Calculated properties

Within PBE0-D3(BJ) on r2SCAN+rVV10 geometries, the reaction Sc-O + HF → Sc-F + H-O of one molecule with one Sc-O bond in amorphous-phase Sc₂O₃ (at one 2.03 Å bond picked as typical, with the attacked Sc bonded to 6 O, and the leaving O to 4 Sc at angles of 92°, 98° and 119° to the bond) (remark: a learned potential made the glass) is found to have a computed HOMO–LUMO gap at Γ of the initial molecule-free cell of 6.41 eV.
A surface Ga atom (bonded to 3 N, and to N of the adsorbate; level with the adsorbate-free surface's top heavy atom) beside intact adsorbed pyridine on bare GaN(101̄0) surface (coverage 1.01 per nm²) was studied in r2SCAN on r2SCAN+rVV10 geometries, where its atoms-in-molecules (AIM) charge on Ga in the ground state equals 1.62 e and its Ga Bader charge (core-hole state, incl. hole charge) equals 1.94 e.
Within HSE06 on r2SCAN geometries, an O atom (bonded to 2 Ga and 1 Zn; 3.41 Å from the defect) at an O vacancy with one H 3.9 Å away (charge -1; as H on metal; the missing O was bonded to 2 Ga and 1 Zn; the metals nearest to the vacant site are Zn at 1.2 Å, Ga at 1.8 Å, Ga at 2.2 Å, Zn at 3.1 Å and Zn at 3.6 Å) in a-In–Ga–Zn–O with cation ratio In:Ga:Zn = 1:3:2 (remark: such values missed their lab check; a learned potential made the glass; metals trap two of the electrons, and in HSE06 such forms are almost never as stable as charge +1; includes a lasting rearrangement of the glass) is found to have a C_Q(¹⁷O) of 5.06 MHz.
the gas-phase dissociative ionization e⁻ + MoCl5(SMe) → MoCl5 + SMe⁺ (rearranged) + 2 e⁻ was studied in ωB97M-V//ωB97X-D3(BJ) (remark: not checked against measurements; spin-contaminated), where its thermodynamic threshold (T = 0 K) equals 8.58 eV.
A pair made of La incorporated on the Zr sublattice and an interstitial H atom (La(Zr)–Hᵢ) in monoclinic zirconia (in its lowest form at each charge) was studied in r²SCAN (remark: not checked against measurements), where its P_min (q = 0), lowest principal value of the elastic dipole tensor Pij (P > 0 for expansion) equals 16.2 eV, its second-largest principal component of the elastic dipole tensor for charge state 0 (positive if the defect expands the lattice) equals 22.0 eV and its largest principal value of the elastic dipole tensor in charge state 0 (positive for lattice expansion) equals 23.8 eV.
Within HISS, an Al vacancy (VAl) in theta-alumina (on the Al site with 4 O neighbours at a mean 1.77 Å, net spin 3 μB at charge 0 and 2 μB at charge -1) (remark: the spin is unsure; such barriers missed their lab check, and real ones can be far lower) is found to have a non-radiative hole-capture barrier by Marcus theory, starting from charge state -1 of 0.00 eV.
Within optB88-vdW//rev-vdW-DF2, Zn(C₂H₅)₂_ads + WO₂Cl₂_ads → Zn(C₂H₅)₂Cl_ads + WO₂Cl_ads over W(110) (remark: the same calculation in rev-vdW-DF2 missed its lab check; a pose with a barely broken bond is lower; the path's real top is probably higher; only an estimate, as no saddle converged) is found to have an activation barrier with respect to the separately adsorbed reactants of 1.60 eV.
Within LDA on rescaled PBEsol geometries, the (775) surface of Co in Fm-3m (unreconstructed, vicinal to (111)) (remark: not checked against measurements) is found to have a work function φ of 5.2 eV. In experiments on Co (fcc, Fm-3m), the work function is 5 eV.
Within HSE, Mg on Al's site next to a vacancy of Al in wurtzite AlN in P63mc (charge 0, spin 1, about Cs symmetry, nucleus: N with 3 Al at 1.89 to 1.90 Å, with the most spin) (remark: the ground state is unsure; may be spin-contaminated) is found to have a ¹⁴N A-tensor eigenvalue of smallest magnitude of -5.87 MHz, an intermediate-magnitude principal value of the ¹⁴N hyperfine tensor of -6.11 MHz, an A(¹⁴N) principal value (largest in magnitude) of 50.9 MHz and a core-polarization contribution to the ¹⁴N isotropic hyperfine coupling constant of -18.8 MHz.
A Ga atom (with a share of the trapped electrons; neighbours O at 1.83, 1.89 and 1.96 Å; nearest metal Zn at 2.55 Å; 1.4 Å from the defect) at an O vacancy (charge 0; the missing O was bonded to 1 Ga and 3 Zn; nearest metals Ga at 1.4 Å, Zn at 1.6 Å, Zn at 2.2 Å, Zn at 2.3 Å and Zn at 3.2 Å) in amorphous Ga-Zn oxide (Ga:Zn = 1:2) was studied in r²SCAN (remark: a learned potential made the glass), where its additional s electron count in the atom's sphere compared with its defect-free value equals 0.10.
The band of the symmetric C-H stretch of CH3 bonded to three Mo (one mode per cell) at the reacting site before the step Me* + H* → CH4 (earlier: CH4 dissociates at a bond to H) on bare (110)-oriented Mo (1.1 nm² cell) was studied in r2SCAN+rVV10 (remark: not checked against measurements), where its surface-normal component of the infrared intensity per cell equals 0.1 km/mol.
Within r2SCAN-D4//ωB97X-D3(BJ), the gas-phase dissociation BMe3(SMe2) → BMe3 + Me2S (remark: not checked against measurements) is found to have a D_0 of 0.33 eV.